Within transition-state theory on r2SCAN+rVV10, the reaction tBuCOOH → O2CtBu* + H* (by O-H scission, opening one of the surface's Si-O bonds; tBuCOOH = pivalic acid) on methylated a-SiO₂ (SiOCH model) with 2.8 Si-CH₃ and 1.4 OH per nm² (10 Pa gas pressure, 1.45 nm² cell) (remark: this method missed its lab check on sticking probabilities; one patch of a glass that a learned potential made; the slab may have a lower form; with estimated vibrations) is found to have a log10 of the prefactor of the reaction from the adsorbed state in s⁻¹ (250 °C) of 12.1 and a log10 of the rate constant of the reaction from the adsorbed state in s⁻¹ (250 °C) of 1.0.

Within transition-state theory on r2SCAN+rVV10, the reaction Ta(NtBu)(NMe2)3 → Ta(NtBu)(NMe2)2* + NMe2* (Ta(NtBu)(NMe2)3 = (tert-butylimido)tris(dimethylamido)tantalum) at a full inhibitor layer of butanethiol (bound by BuSH → C4H9* + S* + ½ H2; 2.7 per nm²), less one molecule per cell, on clean (110) surface of tungsten (10 Pa gas pressure, 1.48 nm² cell) (remark: not checked against measurements; a higher saddle may lie on the way; the inhibitors move aside, over an unknown barrier; with estimated vibrations) is found to have a log10 of the prefactor of the reaction from the adsorbed state in s⁻¹ (250 °C) of 13.1 and a log10 of the rate constant of the reaction from the adsorbed state in s⁻¹ (250 °C) of 9.9.

The reaction [C4H10O3P]H* + RuCp2 → [C4H10O3P]Ru(C5H5)* + CpH (RuCp2 = bis(cyclopentadienyl)ruthenium) at a full inhibitor layer of butylphosphonic acid (bound by BuPO3H2 → PC4H10O3* + ½ H2; 5.7 per nm²), less one molecule per cell, on clean (0001) surface of ruthenium (10 Pa gas pressure, 1.57 nm² cell) was studied in transition-state theory on r2SCAN+rVV10 (remark: not checked against measurements; from a constrained structure, not a true saddle; the reference layer relaxed to a lower form; with estimated vibrations), where its log10 of the prefactor of the reaction from the adsorbed state in s⁻¹ (250 °C) equals 12.1 and its log10 of the rate constant of the reaction from the adsorbed state in s⁻¹ (250 °C) equals -18.5.

Within transition-state theory on r2SCAN+rVV10, the reaction O-H* + Hf(NMe2)4 → O-Hf(NMe2)3* + HNMe2 (Hf(NMe2)4 = tetrakis(dimethylamido)hafnium) at a full inhibitor layer of bis(dimethylamino)dimethylsilane (bound by SiMe2(NMe2)2 + H* → SiC4H12N* + C2H7N; 2.0 per nm²), less one molecule per cell, on β-Si₃N₄(0001) surface terminated with 6.0 OH nm⁻² and 6.0 NH nm⁻² (10 Pa gas pressure, 1.50 nm² cell) (remark: not checked against measurements; an unconfirmed saddle; the slab has a lower form; with estimated vibrations) is found to have a log10 of the prefactor of the reaction from the adsorbed state in s⁻¹ (250 °C) of 11.1, a log10 of the rate constant of the reaction from the adsorbed state in s⁻¹ (250 °C) of 11.6, a log10 of the reverse rate constant in s⁻¹ (250 °C) of 8.6 and a log10 of the reaction probability per collision (250 °C) of 0.0.